First-principles data

Formula & Symmetry & Case & Method & Result \\
\hline
Hg3CdS3Te & Pmm2 & - & PBEsol & a 3.921 Å; b-axis lattice constant 5.646 Å; c-axis lattice parameter 7.992 Å; theoretical density 8.805 g cm⁻³; average nearest-neighbour interatomic distance 2.717 Å \\
Co2Ca2SiO7 & P-421m & - & PBE+U & a 7.774 Å; c-axis lattice parameter 5.247 Å \\
NbTaY2O8 & C2 & (010) biaxial strain, ε = +0.75% & PBE & a 7.099 Å; b-axis lattice constant 10.99 Å; c-axis lattice parameter 5.132 Å; theoretical density 6.372 g cm⁻³; average nearest-neighbour interatomic distance 1.969 Å; minimum first-shell distance around Nb 1.848 Å \\
ScY2NaS4 & C2/m & - & PBE & a 12.76 Å; b-axis lattice constant 3.872 Å; c-axis lattice parameter 6.763 Å; theoretical density 3.780 g cm⁻³; average nearest-neighbour interatomic distance 2.698 Å; cell angle beta (conventional cell) 100.6 ° \\